* NiAs-type zirconium monotelluride, (11-20) surface, d_slab = 7.5 Å: GGA-PBE electronic DOS in a window of about ±0.4 eV centered on the Fermi energy 0.693 states/eV per atom
* AgPtAu (C2/c): GGA-PBEsol V/N 16.1 A^3/atom